DFT results

compound, system, method, remark, IAO-derived net atomic charge q(N) in the ground state [e]
pseudomorphic Al0.25Ga0.75N on GaN(0001), N atom (bonded to 4 Ga at 1.93 to 1.97 Å; 3.2 Å from the defect's centre; 4.2 Å into the GaN from the interface at the Ga face (0001) of GaN) at an N vacancy (charge +1; 4.2 Å into the GaN from the interface at the Ga face (0001) of GaN) in a stack, HSE, one small model of the interface; the alloy is an ordered stand-in, -0.84